- isolated Mn adatom on W(110) under 1.5% biaxial tensile strain: transition-state theory on r2SCAN+rVV10 (remark: not checked against measurements) adatom hop rate per path along the easy diffusion direction at 25 °C 2.7e+06 s⁻¹, adatom hop rate per path along the easy diffusion direction at 100 °C 4.3e+07 s⁻¹, adatom hop rate per path along the easy diffusion direction at 250 °C 9.9e+08 s⁻¹, adatom hop rate per path along the easy diffusion direction at 400 °C 5.6e+09 s⁻¹
- single Cu adatom on the Al_0.75Zr_0.25 top layer of Al(111): transition-state theory on r2SCAN+rVV10 (remark: not checked against measurements; the adatom is metastable, as it's lower once it enters or rearranges the surface; the added element's arrangement is assumed) adatom hop rate per path along the easy diffusion direction at 25 °C 1.1e+10 s⁻¹, adatom hop rate per path along the easy diffusion direction at 100 °C 3.5e+10 s⁻¹, adatom hop rate per path along the easy diffusion direction at 250 °C 1.3e+11 s⁻¹
- single Zn adatom on the Ir(111) surface: transition-state theory on RPBE with r2SCAN+rVV10's prefactor (remark: the same calculation in r2SCAN+rVV10 missed its lab check on barriers) adatom hop rate per path along the easy diffusion direction at 25 °C 3.8e+10 s⁻¹, adatom hop rate per path along the easy diffusion direction at 100 °C 8.5e+10 s⁻¹
- isolated Mn adatom on Cu(110) under 1.5% biaxial tensile strain: transition-state theory on PBEsol with r2SCAN+rVV10's prefactor (remark: not checked against measurements; only a scale, as the barrier is under 3 kT) adatom hop rate per path along the easy diffusion direction at 400 °C 1.4e+11 s⁻¹
- single Hf adatom on the Rh(100) surface: transition-state theory on r2SCAN+rVV10 (remark: this method missed its lab check on barriers; the program warned about an electronic state) adatom hop rate per path along the easy diffusion direction at 25 °C 1.7e-05 s⁻¹, adatom hop rate per path along the easy diffusion direction at 100 °C 0.044 s⁻¹, adatom hop rate per path along the easy diffusion direction at 250 °C 350 s⁻¹, adatom hop rate per path along the easy diffusion direction at 400 °C 50000 s⁻¹